AM05 run on Zr3N4 in I41/amd, Si substituting for N, 1 in 16 (remark: doubtful: it includes the strain energy of another functional's geometry) finished: energy of substitution = 4.56 eV
PBE run on orthorhombic ordered Hf₀.₅Zr₀.₅O₂ in #50, Bi substituting for Zr, 1 in 4 finished: energy of substitution = 8.01 eV
r²SCAN run on tetragonal Sr₂HfSnO₆ in #87, Pb substituting for Sn, 1 in 4 (remark: doubtful: it includes the strain energy of another functional's geometry) finished: energy of substitution = 3.16 eV
PBEsol run on tetragonal ordered Sn₀.₂₅Si₀.₇₅ in #115, Al substituting for Sn, 1 in 8 finished: energy of substitution = 0.20 eV
SevenNet-0 (machine-learned potential) run on tetragonal ZrNbCN in #123, B substituting for C, under +3.6% of biaxial strain in the (001) plane (on the ordered crystal's own axes), 1 in 8 finished: energy of substitution = -0.23 eV
PET-OMat-S (machine-learned potential) run on β-Ti₃Au, Cu substituting for Au, 1 in 8 finished: energy of substitution = 1.32 eV
LDA run on Al2CS in R3m, N substituting for C, 1 in 7 (remark: doubtful: it includes the strain energy of another functional's geometry) finished: energy of substitution = -2.61 eV
MS2 run on monoclinic Te₂Se in #5, Br substituting for Se, 1 in 8 (remark: doubtful: it includes the strain energy of another functional's geometry) finished: energy of substitution = 0.34 eV